Computed values

At the SCAN level, MoSSe in P63mc (remark: doubtful: it includes the strain energy of another functional's geometry) shows a total energy with respect to the P3m1-ordered phase of -4.019 meV atom⁻¹.

At the PBE+rVV10L level, YInAlN3 in P-3m1 (P-3m1 order with 33% unlike pairs) (remark: doubtful: it includes the strain energy of another functional's geometry) shows a total energy with respect to the P3m1-ordered phase of 2.516 meV atom⁻¹.

According to HSE06, In4Se3S in P-6m2 (remark: doubtful: it includes the strain energy of another functional's geometry) has a total energy with respect to the P3m1-ordered phase of 0.038 meV atom⁻¹.

At the GFN1-xTB (tight binding) level, Mo2SSe3 in P-3m1 (P-3m1 order with 5% unlike pairs) (remark: doubtful: it relaxed to a cell whose proportions differ from the given one's by over 8%) shows a total energy with respect to the P3m1-ordered phase of 5.519 meV atom⁻¹.